DFT results

Q: What does DFT-r2SCAN give for Tl2AgAl3F12 (R-3m)?
A: The electrons per atom (filled shells, Al 3p) is 0.5, the band centre from the valence band top (filled shells, Al 3p) is -5.95 eV, the electrons per atom (filled shells, F 2p) is 5.7 and the band centre from the valence band top (filled shells, F 2p) is -4.41 eV.

Task: estimate the DFT-r2SCAN result for La5Al5Sn (P-6m2).
Answer: elastic constant (C11) 103 GPa, elastic constant (C12) 39.8 GPa, elastic constant (C13) 27.7 GPa, elastic constant (C33) 126 GPa and elastic constant (C44) 27.6 GPa

Q: What does DFT-r2SCAN give for Mn₁₁Ge₈ (#62) (remark: metallic, and in good metals electrons carry most of the heat)?
A: The bulk over shear modulus is 1.28, the longitudinal sound speed is 4.72 km/s, the transverse sound speed is 2.92 km/s, the mean sound speed is 3.22 km/s, the Debye temperature is 397 K and the minimum lattice thermal conductivity is 1.0 W/(m K).

Task: estimate the DFT-r2SCAN result for LiZnF4 (P21/c).
Answer: distance to the next valence band of its spin 0.10 eV and distance to the valence top of the other spin 0.13 eV